Formula  Case  Method  Remark  Result
bare m-HfO2(-111) surface  one impact of a neutral 50 eV Xe atom, along the surface normal, aiming point 0.1 Å from the uppermost Hf atom, trajectory missing O at the top by 1.69 Å and Hf 0.9 Å below the top by 0.10 Å, 0 K slab, depth d > 0 below the host's highest atom, d < 0 above it  r2SCAN molecular dynamics  one trajectory, not a mean  kinetic energy of the projectile (at 1.3 fs) 50.03 eV; kinetic energy of the projectile (at 8.9 fs) 50.06 eV; kinetic energy of the projectile (at 16.5 fs) 49.96 eV; kinetic energy of the projectile (at 24.1 fs) 49.01 eV; kinetic energy of the projectile (at 31.9 fs) 42.38 eV; kinetic energy of the projectile (at 41.3 fs) 8.95 eV
(101) face of α-cristobalite SiO2 carrying 2.4 OTMS and 2.4 OH per nm²  one impact of a neutral 25 eV Ar atom, incident along the normal, aimed at a point 0.1 Å from the highest Si atom, on a line that passes 0.87 Å from H 2.2 Å above the top and 1.28 Å from C 1.2 Å above the top, slab at 0 K, at the moment of the greatest force on the projectile  r2SCAN molecular dynamics  the total energy wasn't well conserved; one trajectory, not a mean  kinetic energy of the projectile 3.82 eV